Simulation summary

gaseous Co(NO), name: nitrosylcobalt; CCSD(T)//ωB97X-D3(BJ) (remark: a ground state's spin is unsure; lacks the spin-orbit correction); ionisation energy (vertical): 7.19 eV
gaseous NbCl4(NHMe), name: tetrachloro(methylamido)niobium; CCSD(T)//ωB97X-D3(BJ) (remark: not checked against measurements); ionisation energy (vertical): 10.14 eV; vertical EA: 2.43 eV; adiabatic EA: 2.82 eV; anion vertical detachment energy: 3.03 eV
gaseous CrO2H(NMe2), name: (dimethylamido)hydridodioxochromium; CCSD(T)//ωB97X-D3(BJ) (remark: not checked against measurements; a large triples correction; spin-contaminated); ionisation energy (vertical): 10.53 eV
gaseous Y(tBu)Cl2, name: (tert-butyl)dichloroyttrium; CCSD(T)//ωB97X-D3(BJ) (remark: not checked against measurements); ionisation energy (vertical): 8.09 eV; IE_ad: 7.37 eV; vertical EA: 0.72 eV; adiabatic EA: 1.17 eV; anion vertical detachment energy: 1.32 eV
gaseous Ni(OH)(dmap), name: (1-dimethylamino-2-propoxo)(hydroxo)nickel; ωB97M-V//ωB97X-D3(BJ) (remark: not checked against measurements; spin-contaminated); ionisation energy (vertical): 8.62 eV
gaseous ZrPh(OMe)3, name: trimethoxo(phenyl)zirconium; r2SCAN-D4//ωB97X-D3(BJ) (remark: not checked against measurements); ionisation energy (vertical): 8.19 eV; adiabatic ionisation energy to the rearranged cation: 7.41 eV
gaseous MgPh2, name: diphenylmagnesium; PBE0-D3(BJ)//ωB97X-D3(BJ) (remark: not checked against measurements); ionisation energy (vertical): 8.22 eV; IE_ad: 7.72 eV; adiabatic EA: 0.67 eV; anion vertical detachment energy: 1.25 eV
gaseous Ga(SiCl3)Cl2, name: dichloro(trichlorosilyl)gallium; CCSD(T)//ωB97X-D3(BJ) (remark: not checked against measurements); ionisation energy (vertical): 10.66 eV; IE_ad: 9.83 eV; vertical EA: 0.97 eV; adiabatic EA: 2.04 eV; anion vertical detachment energy: 3.20 eV
gaseous MgCp(OtBu), name: (tert-butoxo)(cyclopentadienyl)magnesium; B2GP-PLYP-D3(BJ)//ωB97X-D3(BJ) (remark: not checked against measurements); ionisation energy (vertical): 8.88 eV; IE_ad: 8.48 eV
gaseous FeCp(CO), name: carbonyl(cyclopentadienyl)iron; CCSD(T)//ωB97X-D3(BJ) (remark: not checked against measurements); ionisation energy (vertical): 7.42 eV; vertical EA: 0.45 eV; adiabatic EA: 0.76 eV; anion vertical detachment energy: 0.93 eV
gaseous Ge(OEt)2, name: diethoxogermanium; CCSD(T)//ωB97X-D3(BJ) (remark: not checked against measurements); ionisation energy (vertical): 9.64 eV; adiabatic ionisation energy to the rearranged cation: 8.72 eV; adiabatic EA: 0.24 eV; anion vertical detachment energy: 0.81 eV
gaseous TeCl(OtBu), name: (tert-butoxo)chlorotellurium; B2GP-PLYP-D3(BJ)//ωB97X-D3(BJ) (remark: not checked against measurements); ionisation energy (vertical): 8.15 eV; IE_ad: 8.00 eV; vertical EA: 0.28 eV; adiabatic EA: 1.92 eV; anion vertical detachment energy: 3.16 eV
gaseous Mg(tBu)2, name: bis(tert-butyl)magnesium; B2GP-PLYP-D3(BJ)//ωB97X-D3(BJ) (remark: not checked against measurements); ionisation energy (vertical): 7.18 eV; IE_ad: 6.77 eV; adiabatic EA: 0.39 eV; anion vertical detachment energy: 0.77 eV
gaseous P(NH2)(OtBu)2, name: aminobis(tert-butoxy)phosphine; B2GP-PLYP-D3(BJ)//ωB97X-D3(BJ) (remark: not checked against measurements); ionisation energy (vertical): 8.27 eV; IE_ad: 7.19 eV
gaseous Nb(tBu)F4, name: (tert-butyl)tetrafluoroniobium; PBE0-D3(BJ)//ωB97X-D3(BJ) (remark: not checked against measurements); ionisation energy (vertical): 9.82 eV; vertical EA: 1.03 eV; adiabatic EA: 1.58 eV; anion vertical detachment energy: 2.08 eV
gaseous PtHMe(cod), name: (1,5-cyclooctadiene)hydrido(methyl)platinum; B2GP-PLYP-D3(BJ)//ωB97X-D3(BJ) (remark: not checked against measurements); ionisation energy (vertical): 8.16 eV; IE_ad: 7.83 eV